Hf2InC [R3m] by r2SCAN => minimum Hf–C interatomic distance 2.25 Å, minimum Hf–In interatomic distance 3.14 Å
La₃Au₂In [P4/mmm] by r2SCAN => DOS at EF 0.78 per eV per atom
YSc2Au [Immm] by r2SCAN => elastic stiffness C11 126 GPa, elastic stiffness C12 48.1 GPa, elastic stiffness C13 51.2 GPa, elastic stiffness C22 119 GPa, elastic stiffness C23 23.1 GPa, elastic stiffness C33 118 GPa
Pt₆CuSb [P4/mmm] by r2SCAN => Drude plasma frequency 3.91 eV, RMS Fermi velocity 3.41 ×10⁵ m/s, resistivity–mean free path product (ρλ) 11.8 ×10⁻¹⁶ Ω m², minimum unscreened plasma frequency 3.79 eV, ħω_p (max) 3.97 eV, ρλ product along the best axis 11.7 ×10⁻¹⁶ Ω m²